Calculated properties

When C2H7MnO8P [P21/c] is calculated with r²SCAN+U+rVV10, the nearest-neighbour H–O distance is 0.98 angstrom, the nearest-neighbour H–C distance is 1.10 angstrom, the nearest-neighbour C–O distance is 1.25 angstrom, the nearest-neighbour P–O distance is 1.50 angstrom and the nearest-neighbour Mn–O distance is 2.07 angstrom.

We ran r²SCAN on TiCr<sub>2</sub>Ag<sub>2</sub>Se<sub>6</sub> [P-31m] and found that its elastic constant C<sub>11</sub> is 116 GPa, its elastic constant C<sub>12</sub> is 44.5 GPa, its elastic constant C<sub>13</sub> is 45.6 GPa, its elastic constant C<sub>33</sub> is 83.9 GPa, its elastic constant C<sub>44</sub> is 9.6 GPa and its elastic constant C<sub>15</sub> is -3.7 GPa.